Calculated properties

At the DFT-PBEsol level, Au7Ni [I4/mmm] shows an elastic tensor component C33 of 203.9 GPa, an elastic tensor component C44 of 45.17 GPa, a Poisson's ratio (Hill) of 0.422, a longitudinal sound speed in the polycrystalline material of 3.452 km/s, a polycrystalline transverse sound velocity of 1.269 km/s and an elastic Debye temperature θ_D of 169.5 K.
According to DFT-r2SCAN, Ga₆FeGe₂ [P6̄2m, hexagonal] (at the lattice parameters of FeAl₆Ge₂) has an elastic tensor component C33 of 162.9 GPa, an elastic tensor component C44 of 35.80 GPa, a Poisson's ratio (Hill) of 0.333, a longitudinal sound speed in the polycrystalline material of 4.613 km/s, a polycrystalline transverse sound velocity of 2.307 km/s and an elastic Debye temperature θ_D of 307.1 K.
At the DFT-PBEsol level, HfInAlMgO₆ [R3, rhombohedral] shows an elastic tensor component C33 of 261.1 GPa, an elastic tensor component C44 of 73.45 GPa, a Poisson's ratio (Hill) of 0.303, a longitudinal sound speed in the polycrystalline material of 6.605 km/s, a polycrystalline transverse sound velocity of 3.514 km/s and an elastic Debye temperature θ_D of 525.9 K.
At the DFT-r2SCAN level, YSc3O6 [R-3] shows an elastic tensor component C33 of 202.6 GPa, an elastic tensor component C44 of 61.74 GPa, a Poisson's ratio (Hill) of 0.267, a longitudinal sound speed in the polycrystalline material of 7.922 km/s, a polycrystalline transverse sound velocity of 4.466 km/s and an elastic Debye temperature θ_D of 625.3 K.
According to DFT-r2SCAN, Pt2Sn5 [R-3m] has an elastic tensor component C33 of 123.7 GPa, an elastic tensor component C44 of 31.24 GPa, a Poisson's ratio (Hill) of 0.346, a longitudinal sound speed in the polycrystalline material of 3.636 km/s, a polycrystalline transverse sound velocity of 1.766 km/s and an elastic Debye temperature θ_D of 205.5 K.
According to DFT-r2SCAN, Pd₃Ir₄V [I4/mmm, tetragonal] has an elastic tensor component C33 of 401.1 GPa, an elastic tensor component C44 of 156.2 GPa, a Poisson's ratio (Hill) of 0.289, a longitudinal sound speed in the polycrystalline material of 5.277 km/s, a polycrystalline transverse sound velocity of 2.876 km/s and an elastic Debye temperature θ_D of 394.1 K.
According to DFT-r2SCAN, SrScPt2Ga2 [P-3m1] has an elastic tensor component C33 of 100.8 GPa, an elastic tensor component C44 of 22.28 GPa, a Poisson's ratio (Hill) of 0.343, a longitudinal sound speed in the polycrystalline material of 3.793 km/s, a polycrystalline transverse sound velocity of 1.853 km/s and an elastic Debye temperature θ_D of 225.8 K.
According to DFT-r2SCAN, CaBa₂S₃ [P3̄m1, trigonal] has an elastic tensor component C33 of 83.07 GPa, an elastic tensor component C44 of 37.19 GPa, a Poisson's ratio (Hill) of 0.254, a longitudinal sound speed in the polycrystalline material of 4.764 km/s, a polycrystalline transverse sound velocity of 2.735 km/s and an elastic Debye temperature θ_D of 292.4 K.
According to DFT-r2SCAN, Al₂CdO₄ [P4̄2m, tetragonal] (at the lattice parameters of CdGa₂O₄) has an elastic tensor component C33 of 147.8 GPa, an elastic tensor component C44 of 41.42 GPa, a Poisson's ratio (Hill) of 0.277, a longitudinal sound speed in the polycrystalline material of 6.206 km/s, a polycrystalline transverse sound velocity of 3.446 km/s and an elastic Debye temperature θ_D of 471.9 K.
At the DFT-r2SCAN level, MnNi2In3 [P4/mmm] shows an elastic tensor component C33 of 120.3 GPa, an elastic tensor component C44 of 61.48 GPa, a maximum local spin moment of 3.834 Bohr magnetons, a Poisson's ratio (Hill) of 0.326, a longitudinal sound speed in the polycrystalline material of 4.232 km/s and a polycrystalline transverse sound velocity of 2.152 km/s.
According to DFT-r2SCAN, CuTa₂CS₂ [P3m1, trigonal] has an elastic tensor component C33 of 311.6 GPa, an elastic tensor component C44 of 66.90 GPa, a Poisson's ratio (Hill) of 0.296, a longitudinal sound speed in the polycrystalline material of 5.391 km/s, a polycrystalline transverse sound velocity of 2.900 km/s and an elastic Debye temperature θ_D of 394.6 K.
According to DFT-PBEsol, MgNa₂H₄ [I4/mmm, tetragonal] has an elastic tensor component C33 of 59.37 GPa, an elastic tensor component C44 of 25.20 GPa, a Poisson's ratio (Hill) of 0.201, a longitudinal sound speed in the polycrystalline material of 6.611 km/s, a polycrystalline transverse sound velocity of 4.045 km/s and an elastic Debye temperature θ_D of 576.4 K.
At the DFT-PBEsol level, V3Ta2Al [P4/mmm] (on the lattice of V3W2Al) shows an elastic tensor component C33 of 327.8 GPa, an elastic tensor component C44 of 62.61 GPa, a Poisson's ratio (Hill) of 0.353, a longitudinal sound speed in the polycrystalline material of 5.460 km/s, a polycrystalline transverse sound velocity of 2.600 km/s and an elastic Debye temperature θ_D of 359.8 K.
According to DFT-PBEsol, Zr₃TiC₂Sn₂ [P3m1, trigonal] has an elastic tensor component C33 of 249.2 GPa, an elastic tensor component C44 of 98.51 GPa, a Poisson's ratio (Hill) of 0.236, a longitudinal sound speed in the polycrystalline material of 6.000 km/s, a polycrystalline transverse sound velocity of 3.528 km/s and an elastic Debye temperature θ_D of 454.4 K.
According to DFT-r2SCAN, AlAuV₄C₂ [P6̄m2, hexagonal] has an elastic tensor component C33 of 341.2 GPa, an elastic tensor component C44 of 109.8 GPa, a Poisson's ratio (Hill) of 0.251, a longitudinal sound speed in the polycrystalline material of 6.747 km/s, a polycrystalline transverse sound velocity of 3.888 km/s and an elastic Debye temperature θ_D of 559.6 K.
According to DFT-r2SCAN, Zr6RuSi2 [P-62m] (on the lattice of Zr6RuGa2) has an elastic tensor component C33 of 158.4 GPa, an elastic tensor component C44 of 70.82 GPa, a Poisson's ratio (Hill) of 0.286, a longitudinal sound speed in the polycrystalline material of 5.395 km/s, a polycrystalline transverse sound velocity of 2.954 km/s and an elastic Debye temperature θ_D of 359.6 K.
According to DFT-PBEsol, CuCsO [I4/mmm, tetragonal] has an elastic tensor component C33 of 51.41 GPa, an elastic tensor component C44 of 4.48 GPa, a Poisson's ratio (Hill) of 0.350, a longitudinal sound speed in the polycrystalline material of 2.811 km/s, a polycrystalline transverse sound velocity of 1.352 km/s and an elastic Debye temperature θ_D of 157.6 K.
According to rVV10, ZrTeSe [P3̄m1, trigonal] (at the lattice parameters of PdTeSe) has an elastic tensor component C33 of 164.8 GPa, an elastic tensor component C44 of 68.58 GPa and a Poisson's ratio (Hill) of 0.376.
At the DFT-r2SCAN level, ZrSi₃ [Pm3̄m, cubic] shows an elastic tensor component C33 of 142.4 GPa, an elastic tensor component C44 of 61.61 GPa, a Poisson's ratio (Hill) of 0.322, a longitudinal sound speed in the polycrystalline material of 6.182 km/s, a polycrystalline transverse sound velocity of 3.167 km/s and an elastic Debye temperature θ_D of 422.5 K.
According to CAM-B3LYP, CsAuO [I4/mmm] has an elastic tensor component C33 of 41.42 GPa, an elastic tensor component C44 of 5.94 GPa, a Poisson's ratio (Hill) of 0.334, a longitudinal sound speed in the polycrystalline material of 2.344 km/s, a polycrystalline transverse sound velocity of 1.171 km/s and an elastic Debye temperature θ_D of 128.4 K.
At the GAM level, KIrS2 [P-3m1] shows an elastic tensor component C33 of 105.7 GPa, an elastic tensor component C44 of 28.31 GPa, a Poisson's ratio (Hill) of 0.254, a longitudinal sound speed in the polycrystalline material of 4.510 km/s, a polycrystalline transverse sound velocity of 2.588 km/s and an elastic Debye temperature θ_D of 311.8 K.
According to DFT-HSE06, Ru₂Ge [P6̄2m, hexagonal] has an elastic tensor component C33 of 388.4 GPa, an elastic tensor component C44 of 149.1 GPa, a Poisson's ratio (Hill) of 0.319, a longitudinal sound speed in the polycrystalline material of 6.080 km/s, a polycrystalline transverse sound velocity of 3.135 km/s and an elastic Debye temperature θ_D of 433.3 K.
At the rVV10 level, Zr3Se2 [I4/mmm] shows an elastic tensor component C33 of 53.58 GPa, an elastic tensor component C44 of 33.26 GPa, a Poisson's ratio (Hill) of 0.220, a longitudinal sound speed in the polycrystalline material of 4.351 km/s, a polycrystalline transverse sound velocity of 2.608 km/s and an elastic Debye temperature θ_D of 304.2 K.
According to DFT-r2SCAN, RaP₂O₆ [P3̄1m, trigonal] (at the lattice parameters of RaAs₂O₆) has an elastic tensor component C33 of 138.4 GPa, an elastic tensor component C44 of 40.08 GPa, a Poisson's ratio (Hill) of 0.180, a longitudinal sound speed in the polycrystalline material of 5.461 km/s, a polycrystalline transverse sound velocity of 3.410 km/s and an elastic Debye temperature θ_D of 463.2 K.